{"compound": "Ca1 Eu5 Ga2 Zn4", "space_group": "I4/mmm", "method": "r2SCAN", "E_mix (ref. Ca3Zn2Ga and Eu3Zn2Ga, both P4/mmm) [meV atom⁻¹]": -2.264, "Poisson's ratio (Voigt–Reuss–Hill average)": 0.246, "longitudinal wave velocity of the polycrystalline aggregate [km/s]": 3.250, "polycrystalline shear wave velocity [km/s]": 1.885, "Debye temperature from elastic constants [K]": 211.1}